1. SnNb2CGe2 in I-4m2: DFT (PBE) (remark: doubtful) DOS near EF (about ±0.2 eV) 0.453 states/eV per atom
2. Pb3C2Ge in I-4m2: revPBE (remark: doubtful: it includes the strain energy of another functional's geometry) formation enthalpy 1.15 eV/atom